HISS predicts that O on N's site next to a vacancy of N in beta-Si3N4 (space group P63/m) (on the N site with 3 Si neighbours at a mean 1.73 Å and the N site with 3 Si neighbours at a mean 1.74 Å, net spin 0 μB at charge +2 and 1 μB at charge +1, in a metastable form at charge +2) (remark: one charge is never the lowest (negative U); the pair isn't bound at some charges; this method missed its lab check) has a (+2/+1) charge transition level above the VBM of 2.31 eV and a (+2/+1) charge transition level below the CBM of 4.31 eV.